DFT results

| Compound | Case | Method | Remark | Reactive adsorption energy from the gas (negative if exothermic) [eV] |
|---|---|---|---|---|
| HCl adsorbed on α-cristobalite SiO2(101) with 4.9 NH2 per nm² | coverage 0.61 per nm², reacted: split into Cl (unbound) and H (on N), 1 Cl-H bond opened | ωB97M-V//r2SCAN+rVV10 | not checked against measurements; the surface is metastable, as it has a lower form; other products may be lower | -0.62 |
| clean C54-TiSi2(001) with adsorbed WF6 | coverage 0.64 per nm², reacted: split into WF4 (on Si and Ti), F (on Si and Ti) and F (on Ti), 2 W-F bonds opened | optB88-vdW | not checked against measurements; the thin slab distorts; the surface is metastable, as it has a lower form; other products may be lower | -5.16 |
| WF6 adsorbed on the clean β-Ga2O3(010) surface | coverage 0.73 per nm², reacted: split into WF5 (on Ga and O) and F (on Ga), 1 W-F bond opened | RPBE-D3//r2SCAN+rVV10 | not checked against measurements; the surface is metastable, as it has a lower form; other products may be lower | -2.46 |
| TaBr5 adsorbed on the hydroxylated α-Al2O3 (0001) surface (15.3 bridging OH nm⁻²) | coverage 0.73 per nm², reacted: TaOHBr5 (with OH from the surface, unbound) | ωB97M-V//r2SCAN+rVV10 | not checked against measurements; other products may be lower | -1.41 |
| BH3 adsorbed on Si(100)-(2×1), with one Cl on each dimer atom | coverage 0.85 per nm², reacted: its B on 2 Si, inserted into a surface bond, and in the surface 1 Si-Si bond opened | ωB97M-V//r2SCAN+rVV10 | not checked against measurements; counts from the monomer, though the vapour can be largely dimers; other products may be lower | -0.41 |
| AlMe2(OiPr) adsorbed on bare RuAl(110) | coverage 1.00 per nm², reacted: split into AlC4H10O (on Al and Ru) and CH3 (on Ru), 1 Al-C bond opened | rev-vdW-DF2 | the same calculation in r2SCAN+rVV10 missed its lab check; counts from the monomer, though the vapour can be largely dimers; other products may be lower | -2.69 |
| HF adsorbed at the bare (10-10) facet of GaN | coverage 1.01 per nm², reacted: split into F (on Ga) and H (on N), 1 F-H bond opened | RPBE-D3//r2SCAN+rVV10 | not checked against measurements | -2.46 |
| AlMe2(OiPr) adsorbed on Ge(100)-(2×1), with one H on each dimer atom | coverage 0.78 per nm², reacted: its O on 1 Ge, its Al on 1 Ge, inserted into a surface bond, and in the surface 1 Ge-Ge bond opened | RPBE-D3//r2SCAN+rVV10 | not checked against measurements; counts from the monomer, though the vapour can be largely dimers; other products may be lower | -0.54 |